Computed values

formula & symmetry & method & remark & excess enthalpy over a mechanical mixture of R3 CdZnSn$_2$O$_6$ and R3 CdMgSn$_2$O$_6$ [meV/atom] \\
\hline
Sn$_4$ZnMgCd$_2$O$_{12}$ & R3, no. 146 & PBE+D3(BJ) & doubtful: the cell and its end members may not have kept one structure & 0.357 \\